{"formula": "B4 C2 S1 Se1", "case": "atomically thin sheet", "xc": "DFT (LDA)", "remark": "doubtful", "conduction band minimum below the vacuum level [eV]": 3.6}
{"formula": "hexagonal Ba1 Cu1 O3", "sg": "P6₃/mmc", "xc": "SevenNet-0 (machine-learned potential)", "average volume per atom [Å3/atom]": 14}
{"formula": "orthorhombic Ag1 K2 S4 Ta1", "sg": "Fddd", "case": "(010) slab, 16.9 Å film", "xc": "DFT (PBE)", "average distance from each atom to its closest neighbor [Å]": 2.565, "distance between the top and bottom atomic planes of the slab [Å]": 15.84, "min. internuclear distance [Å]": 2.288}
{"formula": "orthorhombic Mo1 Te4 W1", "sg": "Pmn2₁", "case": "atomically thin sheet, 1 layer", "xc": "PBE+D3(BJ)", "work function Φ [eV]": 4.4}
{"formula": "trigonal C1 N2 Ti2 Zr1", "sg": "P3m1", "case": "(112̄0) slab, 9.3 Å film", "xc": "DFT (r2SCAN)", "density of states within about 0.2 eV of the Fermi energy [states/eV per atom]": 0.420}
{"formula": "HfMoP2", "sg": "Imm2", "case": "(010) surface, 6.8 Å film", "xc": "DFT (PBE)", "work function Φ [eV]": 4.6}
{"formula": "thortveitite (Sc₂Si₂O₇)", "sg": "C2/m", "case": "(110) slab, 5.0 Å film", "xc": "AM05", "ionization energy [eV]": 6.8}
{"formula": "SiGe3N4O2", "sg": "P1", "xc": "DFT (PBEsol)", "average volume per atom [Å3/atom]": 13}
{"formula": "orthorhombic O3 Pb1 S1", "sg": "Pnma", "case": "(001) slab, 6.8 Å film", "xc": "DFT (LDA)", "ionization energy [eV]": 6.3}
{"formula": "rhombohedral Fe3 Th1", "sg": "R3̄m", "xc": "PBEsol+U", "theoretical VBM–CBM gap [eV]": 0.0}
{"formula": "rhombohedral Al2 K2 O6 Zr1", "sg": "R3̄m", "xc": "DFT (PBE)", "ΔEf [eV/atom]": -2.6}
{"formula": "rhombohedral In2 Se1 Te1", "sg": "R3m", "case": "atomically thin sheet, 3 layers", "xc": "PBE+D4", "remark": "doubtful", "conduction band minimum below the vacuum level [eV]": 4.3}